With r2SCAN ΔSCF on r2SCAN+rVV10 geometries, we obtain for a surface O atom (bonded to Ti, and to Si of the adsorbate; accepting an H bond from O; 0.1 Å above the adsorbate-free surface's top heavy atom) beside the adsorbed product of the step O-H* + SiCl4 → O-SiCl3* + HCl on OH-terminated anatase TiO2(001) (4.7 terminal OH nm⁻²) (surface concentration Γ = 0.78 nm⁻²) (remark: its lab check passed, but had no case like this; the real surface's full reconstruction is left out; the product may have lower forms) an O 1s BE (vs. E_vac of the adsorbate-free surface, one-point calibration to experiment) of 536.88 eV, an O 1s chemical shift referenced to the substrate's own O 1s line of 1.23 eV, an initial-state component of the O 1s binding energy shift with respect to the substrate line of 0.19 eV and an O 1s core-level shift from the substrate line (final-state part only) of 1.04 eV.
With HSE06 ΔSCF on r2SCAN+rVV10 geometries, we obtain for a surface O atom (bonded to Zn, and to C of the adsorbate; accepting an H bond from O; 0.6 Å above the adsorbate-free surface's top heavy atom) beside intact adsorbed hexafluoroacetylacetone (enol) on hydroxyl-terminated wurtzite ZnO(0001) with bridging OH at a surface density of 5.6 nm⁻² (surface concentration Γ = 0.92 nm⁻²) (remark: its lab check passed, but had no case like this; the slab has an unscreened polarization field; the slab's own field lowers the top's lines by roughly 0.2 eV against the substrate's; a bond of the surface opens) an O 1s BE (vs. E_vac of the adsorbate-free surface, one-point calibration to experiment) of 534.11 eV and an O 1s chemical shift referenced to the substrate's own O 1s line of 1.00 eV.
With PBEsol ΔSCF on r2SCAN+rVV10 geometries, we obtain for an O atom (in C4H12NO3Si; bonded to H and O; accepting an H bond from O, donating an H bond to O) of the adsorbed product of the step O-SiH2(NHtBu)* + O3 → O-SiH(NHtBu)(OOOH)* (earlier: SiH2(NHtBu)2 binds at O-H and loses NHtBu as tBuNH2) on α-cristobalite SiO2(101) slab with single (Q3) silanols at a coverage of 4.9 nm⁻² (surface concentration Γ = 0.61 nm⁻²) (remark: its lab check passed, but had no case like this; the product may have lower forms; less sure, as electrons probably drifted into a level that the hole pulls down) an O 1s BE (vs. E_vac of the adsorbate-free surface, one-point calibration to experiment) of 539.43 eV and an O 1s chemical shift referenced to the substrate's own O 1s line of 1.48 eV.
With r2SCAN ΔSCF on r2SCAN+rVV10 geometries, we obtain for an O atom (bonded to C) of intact adsorbed CO on clean (110) surface of GaAs (surface concentration Γ = 0.74 nm⁻²) (remark: its lab check passed, but had no case like this; less sure, as electrons probably drifted into a level that the hole pulls down) an O 1s BE (vs. E_vac of the adsorbate-free surface, one-point calibration to experiment) of 539.28 eV.
With RPBE ΔSCF on r2SCAN+rVV10 geometries, we obtain for a surface O atom (bonded to Ir, and to Mo of the adsorbate; 0.9 Å above the adsorbate-free surface's top heavy atom) beside reacted MoCl5 (split into Cl4Mo (on Ir and O) and Cl (on Ir)) on p(2×2)-O/Ir(111) (0.25 ML, fcc hollow) (surface concentration Γ = 0.98 nm⁻²) (remark: its lab check passed, but had no case like this; other products may be lower) an O 1s BE (vs. E_F, one-point calibration to experiment) of 530.29 eV.
Calculations on an O atom (bonded to Ru) of intact adsorbed RuO4 on pristine palladium (111) substrate (surface concentration Γ = 0.95 nm⁻²) with RPBE ΔSCF on r2SCAN+rVV10 geometries (remark: its lab check passed, but had no case like this; a charge-transfer final state, so the main line may lie higher) yield an O 1s BE (vs. E_F, one-point calibration to experiment) of 529.09 eV.
With r2SCAN ΔSCF on r2SCAN+rVV10 geometries, we obtain for a surface O atom (bonded to 2 Hf, and to Al of the adsorbate; 0.6 Å below the adsorbate-free surface's top heavy atom) beside the adsorbed product of the step O-H* + AlMe2Cl → O-AlMeCl* + CH4 on hydroxylated monoclinic HfO2 (001) facet with 7.6 μ-OH groups per nm² (surface concentration Γ = 0.95 nm⁻²) (remark: its lab check passed, but had no case like this; the product may have lower forms) an O 1s BE (vs. E_vac of the adsorbate-free surface, one-point calibration to experiment) of 535.26 eV, an O 1s chemical shift referenced to the substrate's own O 1s line of -0.04 eV, an initial-state component of the O 1s binding energy shift with respect to the substrate line of -0.40 eV and an O 1s core-level shift from the substrate line (final-state part only) of 0.36 eV.
Calculations on a surface O atom (bonded to H and Ga; accepting an H bond from N, donating an H bond to O; level with the adsorbate-free surface's top heavy atom) beside reacted SiMe3(NMe2) (turned into C5H16NSi (with H from the slab, with no bond to the surface)) on (0001) face of GaN with three quarters of its outermost gallium atoms bound to OH and the remainder to H2O (surface concentration Γ = 0.95 nm⁻²) with PBEsol ΔSCF on r2SCAN+rVV10 geometries (remark: its lab check passed, but had no case like this; the slab has an unscreened polarization field; the surface is metastable, as it has a lower form; the slab's own field lowers the top's lines by roughly 0.2 eV against the substrate's; other products may be lower) yield an O 1s BE (vs. E_vac of the adsorbate-free surface, one-point calibration to experiment) of 535.94 eV.
With r2SCAN ΔSCF on r2SCAN+rVV10 geometries, we obtain for an O atom (bonded to C, and to Zr of the surface) of intact adsorbed EtCOOH on bare, unpassivated (-111) surface of the monoclinic polymorph of ZrO2 (surface concentration Γ = 0.75 nm⁻²) (remark: its lab check passed, but had no case like this; at best metastable, as a reacted form is lower; a bond of the surface opens) an O 1s BE (vs. E_vac of the adsorbate-free surface, one-point calibration to experiment) of 536.17 eV, an O 1s chemical shift referenced to the substrate's own O 1s line of 1.02 eV, an initial-state component of the O 1s binding energy shift with respect to the substrate line of -0.01 eV and an O 1s core-level shift from the substrate line (final-state part only) of 1.03 eV.
Calculations on an O atom (bonded to 2 Si at 1.68 to 1.71 Å and 1 Ti at 2.54 Å; 2.3 Å from the defect's centre; 2.3 Å into the amorphous SiO2 from the electrode's outer plane) at an O vacancy (2.0 Å into the amorphous SiO2 from the electrode's outer plane) in a stack of metal-insulator-metal stack (amorphous SiO2, TiN(001) electrodes, O excess of 1.7 atoms/nm²) with PBEsol ΔSCF on r2SCAN geometries (remark: atoms' shifts narrowly missed their lab check; one small model of the interface; the oxide's binding energies are probably too high) yield an O 1s core-electron binding energy (CEBE) from the Fermi level, with one-line calibration to experiment of 532.42 eV.
With HSE06 ΔSCF on r2SCAN+rVV10 geometries, we obtain for a surface O atom (bonded to 2 Al, and to Si of the adsorbate; 0.1 Å above the adsorbate-free surface's top heavy atom) beside reacted SiMe3Cl (split into C3H9Si (on O) and Cl (on Al)) on bare a-Al2O3 surface (surface concentration Γ = 0.90 nm⁻²) (remark: its lab check passed, but had no case like this; one small patch, and a learned potential made the glass; other products may be lower) an O 1s BE (vs. E_vac of the adsorbate-free surface, one-point calibration to experiment) of 537.69 eV and an O 1s chemical shift referenced to the substrate's own O 1s line of 0.87 eV.
Calculations on a surface O atom (bonded to H and 3 In; 0.1 Å above the adsorbate-free surface's top heavy atom) beside reacted HBr (split into Br (on In) and H (on O)) on bare bixbyite In2O3(111) (coverage 0.56 per nm²) with HSE06 ΔSCF on r2SCAN+rVV10 geometries (remark: its lab check passed, but had no case like this; other products may be lower) yield an O 1s BE (vs. E_vac of the adsorbate-free surface, one-point calibration to experiment) of 536.98 eV and an O 1s chemical shift referenced to the substrate's own O 1s line of 2.08 eV.